Simulation summary

* the Σ73 (830)[001] symmetric tilt grain boundary in fcc Cu: DFT-r2SCAN minimum Cu-Cu internuclear distance 2.25 Å